DFT results

Q: What does PET-MAD-S 1.6 (machine-learned potential) give for Si2CN4 in Aea2, orthorhombic (uniaxial [100] strain of -2.4%) (remark: without LO-TO splitting)?
A: The ω_max(Γ) is 2269 cm-1.